First-principles data

r2SCAN+rVV10 with HSE06 band edges run on ordered In0.5Al0.5Sb (space group I-42d, no. 122), tin atom occupying an indium lattice site (Sn_In), under the most favorable growth conditions for the defect (remark: further charges may be stable) finished: formation energy for EF in the middle of the band gap = 0.41 eV
r2SCAN with HSE06 band edges run on CNAS (NbAl3Ca3Si2O14), vacant silicon site (Va_Si), under the most favorable growth conditions for the defect (remark: further charges may be stable) finished: formation energy for EF in the middle of the band gap = 5.04 eV
r2SCAN+rVV10 run on SbS2O8 (space group P-3m1, no. 164) finished: total DOS at the Fermi energy calculated with SOC = 0.18 per eV per atom
HSE06 run on monoclinic Ga2CaO4, lithium atom occupying a calcium lattice site (Li_Ca), 4e Wyckoff site, (x, y, z) = (0.46, 0.24, 0.15) finished: (3+/2+) triple donor level above the valence band = 0.35 eV, (3+/2+) triple donor level below the conduction band = 4.53 eV, acceptor ionization energy (0/-) = 1.19 eV, (0/-) acceptor level below the conduction band = 3.69 eV
r2SCAN with HSE06 band edges run on Zn3LaAs3 (space group Pnma, no. 62), aluminum atom occupying a zinc lattice site (Al_Zn), 4c site at fractional coordinates (0.05, 0.25, 0.77), growth optimized for forming this defect (remark: further charges may be stable) finished: formation energy for EF in the middle of the band gap = 0.22 eV
HSE06 run on AlLaO3, Li_i migration, rhombohedral, q=+1 (remark: this method missed its lab check) finished: energy barrier for migration in three dimensions = 0.54 eV
r2SCAN+rVV10 run on PbSe2(10-1) (space group C2/m, no. 12), terminated by Se over Se and Pb finished: outward relaxation of surface Se atoms relative to the slab center = 0.11 Å
r2SCAN run on Ga3Ni5(221) (space group Cmmm, no. 65), terminated by NiGa over Ni3Ga finished: E_surf = 1.59 J/m^2
DD-RSH-CAM run on orthorhombic ZrCaO3, niobium atom occupying a zirconium lattice site (Nb_Zr) finished: emission linewidth at room temperature for hole capture by the 0 charge state = 0.77 eV
r2SCAN with HSE06 band edges run on Zr7Ba2O16 (space group R-3, no. 148), nitrogen atom occupying an oxygen lattice site (N_O), 18f (0.01, 0.29, 0.14), growth conditions giving the lowest defect formation energy (remark: further charges may be stable) finished: defect formation energy at the valence band maximum (q = +3) = -2.89 eV, defect formation energy at the valence band maximum (q = +2) = -1.88 eV, defect formation energy at the valence band maximum (q = +1) = 0.11 eV, defect formation energy at the valence band maximum (q = 0) = 2.18 eV, defect formation energy at the valence band maximum (q = -1) = 3.97 eV
HSE06 run on Ba2CoO4 (space group Pnma), (100) surface, ending in O (out of BaO) over Ba (out of BaO) and Ba, from the bulk band edges finished: CBM depth below vacuum = 1.55 eV
r2SCAN run on AgLa2P2O(010) (space group C2/m, no. 12), terminated by AgLa2P2O over AgLa2P2O, from the bulk band edges finished: CBM depth below vacuum = 3.06 eV
HSE06 run on ScAuBaTe3(001) (space group P21/m, no. 11), terminated by Te over Te and Sc, from the bulk band edges finished: CBM depth below vacuum = 4.26 eV
HSE06 run on Ti3Ba4O10 (space group Fmm2, no. 42), iron atom occupying a titanium lattice site (Fe_Ti), Wyckoff site 8c, atomic coordinates 0, 0.14, 0.49 finished: (+/0) donor level above the valence band = 0.68 eV, donor ionization energy (+/0) = 3.16 eV, acceptor ionization energy (0/-) = 0.89 eV, (0/-) acceptor level below the conduction band = 2.95 eV, (-/2-) double acceptor level above the valence band = 2.88 eV, (-/2-) double acceptor level below the conduction band = 0.96 eV
r2SCAN run on Sc2SbSe (space group Pmmn, no. 59) finished: total DOS at the Fermi energy calculated with SOC = 0.44 per eV per atom
HSE06 run on ZnMg2Se2S (space group Cmc21, no. 36), fluorine atom occupying a sulfur lattice site (F_S) finished: (+/-) transition level above the valence band = 2.75 eV, (+/-) transition level below the conduction band = 0.79 eV
r2SCAN run on CuNi2Ti(001) (space group Pmmn, no. 59), terminated by 2 Ni over Cu finished: half the trace of the surface stress tensor (tensile positive) = 1.5 N/m
r2SCAN with HSE06 band edges run on double perovskite TiMgLa2O6, fluorine atom occupying an oxygen lattice site (F_O), 4e Wyckoff site, (x, y, z) = (0.33, 0.22, 0.04) (remark: further charges may be stable) finished: ZPL position for hole capture by a center of charge 0 = 4.10 eV, Franck-Condon shift dFC for capture of a hole by a center of charge 0 = 0.97 eV, mean phonon energy Eph for capture of a hole by the 0 charge state = 69 meV, S (Huang–Rhys, lower bound) for h⁺ capture at q = 0 = 13.9, classical nonradiative hole-trapping barrier (defect charge 0 before capture) = 2.54 eV, emission peak energy for radiative hole capture in charge state 0 = 3.14 eV
HSE06 run on V2CrRbO7(100) (space group P2/c, no. 13), terminated by a half-occupied layer of Rb over O, from the bulk band edges finished: CBM depth below vacuum = 1.70 eV
r2SCAN run on m-HfO2, barium atom occupying a hafnium lattice site paired with an indium atom occupying a hafnium lattice site (Ba_Hf–In_Hf) (remark: the host may rearrange around Ba_Hf–In_Hf(-1); the host may rearrange around Ba_Hf(0)) finished: complex binding energy (positive means attraction) for Ba_Hf^× + In_Hf′ ⇌ (Ba_Hf–In_Hf)′ = 0.87 eV
r2SCAN with HSE06 band edges run on Ag2ZrSe2O6F2 (space group Cmce, no. 64), chlorine atom occupying an oxygen lattice site (Cl_O), 8f site, fractional coordinates 0, 0.24, 0.92 finished: (+/0) donor level above the valence band = 1.36 eV, donor ionization energy (+/0) = 2.39 eV, acceptor ionization energy (0/-) = 2.11 eV, (0/-) acceptor level below the conduction band = 1.65 eV
r2SCAN+U run on NaMnF4 (space group P21/c), (001) surface, ending in F over F and NaMn, from the bulk band edges finished: ionization potential = 7.19 eV
r2SCAN+rVV10 with HSE06 band edges run on In2MoO10Te2 (space group P21/c, no. 14), interstitial hydrogen atom (H_i) finished: emission linewidth at room temperature for hole capture by the 0 charge state = 0.67 eV
HSE06 run on SnSrS3 (space group Pnma, no. 62), tin-on-sulfur antisite (Sn_S), Wyckoff site 4c, atomic coordinates 0.47, 0.25, 0.1 finished: (4+/2+) transition level above the valence band = 0.74 eV, (4+/2+) transition level below the conduction band = 0.87 eV, (2+/+) double donor level above the valence band = 0.90 eV, (2+/+) double donor level below the conduction band = 0.71 eV, (-/2-) double acceptor level above the valence band = 1.51 eV, (-/2-) double acceptor level below the conduction band = 0.10 eV
r2SCAN run on ZnFeIrO6 (space group P-31c), (10-12) surface, ending in O over 2 O, O and FeIr, from the bulk band edges finished: CBM depth below vacuum = 6.44 eV
r2SCAN run on CoTiAs (space group Pnma, no. 62), dilute Hf impurity (remark: it replaces Ti) finished: solution energy at the solubility limit = 0.24 eV, relaxation volume ΔV_rel = 4.4 Å³ per solute atom
PBE0 run on α-quartz SiO2 (space group P3221), Zr on Si's site next to a vacancy of O finished: acceptor ionization energy (0/-) = 7.16 eV
r2SCAN run on MoB-type WB(103), terminated by W over W and B finished: half the trace of the surface stress tensor (tensile positive) = 4.1 N/m
r2SCAN with HSE06 band edges run on PrHo3S6 (space group P21/m), N on S's site, site 2e at 0.39 0.25 0.56 (remark: further charges may be stable) finished: ZPL position for electron capture by a center of charge 0 = 1.58 eV, reorganisation energy λ for electron capture by a centre of charge 0 = 0.69 eV, average phonon energy for electron capture in charge state 0 = 26 meV, Huang–Rhys factor (lower bound) for electron capture in the 0 charge state = 26.8, classical electron capture barrier ΔEb (initial charge 0) = 0.29 eV, PL peak position for radiative electron capture by the 0 charge state = 0.89 eV
r2SCAN run on RuYO4(10-1) (space group P21/c, no. 14), terminated by 2 O over O finished: offset of occupied surface levels above the VB edge = 0.47 eV, half the trace of the surface stress tensor (tensile positive) = 0.2 N/m
r2SCAN with HSE06 band edges run on BeAg2SiSe4 (space group I-4, no. 82), phosphorus atom occupying a silicon lattice site (P_Si), under the most favorable growth conditions for the defect finished: defect formation energy at the valence band maximum (q = +1) = -0.18 eV, defect formation energy at the valence band maximum (q = 0) = 1.29 eV, defect formation energy at the valence band maximum (q = -1) = 3.04 eV
r2SCAN+rVV10 with HSE06 band edges run on K2LiInAs2 (space group Cmce), Mg on Li's site, in the growth that favours it most finished: defect formation energy at the valence band maximum (q = +1) = -0.62 eV, defect formation energy at the valence band maximum (q = 0) = 0.78 eV